Simulation summary

At the r²SCAN level, a (10$\bar{1}$4)-oriented surface of Al4 Au1 Ge2 Sc1 in R$\bar{3}$m (Al-terminated, with Al and Ge beneath) shows a Δz of surface Al (positive away from the slab center) of -0.22 Å.
At the r²SCAN level, the (110) surface of ScNb4C4 in I4/m (ending in half a plane of Sc over NbC) shows a Δz of surface Sc (positive away from the slab center) of -0.05 Å.